Simulation summary

With r²SCAN, we obtain for Mo2SnP (molybdenum tin phosphide) (space group Pmn21) (on the lattice of Mo2AsP) a theoretical bandgap of 0.0 eV.

With HSE06, we obtain for NaCdPO4 (space group I-4) (-1.5% biaxial strain in the (100) plane) a theoretical bandgap of 4.9 eV.

Calculations on Sn3Ge5 (tin germanide) (space group P-4m2) (+1.5% biaxial strain in the (110) plane, other dimensions held) with r²SCAN yield a theoretical bandgap of 0.0 eV.

With r²SCAN+D3(BJ), we obtain for InGaSTe (space group P3m1) a theoretical bandgap of 0.4 eV.

Calculations on Ca2PCl (space group R-3m) with PBEsol yield a theoretical bandgap of 1.3 eV.

With HISS, we obtain for LaAg2GeSi (space group I4mm) (+2.4% biaxial strain in the (001) plane) a theoretical bandgap of 0.0 eV.

With r²SCAN+D4, we obtain for RbAlS2 (rubidium aluminum sulfide) (space group C2/c) a theoretical bandgap of 4.0 eV.

Calculations on the Ni-Sn compound NiSn (space group P63/mmc) (on the lattice of PtSn) with HSE06 yield a theoretical bandgap of 0.0 eV.

With HSE06, we obtain for Ag2C (silver carbide) (space group Fm-3m) a theoretical bandgap of 0.0 eV.

With PBEsol, we obtain for CdAlSbS (space group R3m) a theoretical bandgap of 0.2 eV.

With HSE06, we obtain for the Sr-Cu-Al compound Sr2Cu2Al (space group Immm) a theoretical bandgap of 0.0 eV.

Calculations on the Sr-Ca-Pt-Ga compound SrCaPt2Ga (space group C2) with WC yield a theoretical bandgap of 0.0 eV.

With SOGGA, we obtain for the Cd-Ag-Cu compound CdAgCu (space group I4mm) a theoretical bandgap of 0.0 eV.

Calculations on Fr2AsOCl4F (space group I4mm) (-1.6% uniaxial strain along [001]) with r²SCAN yield a theoretical bandgap of 2.3 eV.

Calculations on the Rh-Sn-Pb compound Rh10SnPb (space group C2/m) (+2% uniaxial strain along [100], other dimensions held) with HSE06 yield a theoretical bandgap of 0.0 eV.

Calculations on CaPdO3 (space group Cmcm) with DD-r²SCANH yield a theoretical bandgap of 2.0 eV.

With HSEsol, we obtain for Ca3PBr3 (space group Pm-3m) (-1.5% uniaxial strain along [001], other dimensions held) a theoretical bandgap of 2.4 eV.

Calculations on SrPbCu2P2 (strontium lead copper phosphide) (space group P-3m1) (on the lattice of SrPbCu2As2) with PBEsol yield a theoretical bandgap of 0.0 eV.

With HSE12s, we obtain for Nb4AsP3 (space group C2) (+1.5% biaxial strain in the (001) plane, other dimensions held) a theoretical bandgap of 0.0 eV.

Calculations on CsKZnSiTe4 (space group I222) with ωB97X yield a theoretical bandgap of 6.1 eV.

With r²SCAN, we obtain for HfTiS4 (hafnium titanium sulfide) (space group Pmn21) a theoretical bandgap of 0.7 eV.

With LDA, we obtain for Ti4C3N (space group Cmmm) a theoretical bandgap of 0.0 eV.

With DD-r²SCANH, we obtain for Cs4OBrI (space group I4mm) a theoretical bandgap of 3.4 eV.

Calculations on MnZnSi (manganese zinc silicide) (space group P4/nmm) with r²SCAN (remark: not the ground state) yield a theoretical bandgap of 0.0 eV.